Within B1WC, Sc7NiI12 (space group R-3) is found to have a calculated energy gap between occupied and unoccupied states of 1.086 eV and a maximum site-projected spin moment of 0.589 Bohr magnetons.